Calculated properties

We ran PET-OMat-S (machine-learned potential) on Cs4 Se1 Te3 (Pm) and found that its energy of formation is -0.90 eV/atom.

We ran GGA-PBEsol on the molybdenum manganese arsenide MoMnAs (P4/nmm) (remark: not the ground state) and found that its bulk modulus is 120 GPa.